Simulation summary

BeGeAs2 (I-42d), carriers: holes
functional: full matrix elements in PBEsol, on HSE06's bands
μh from full matrix elements: 760 cm²/(V s)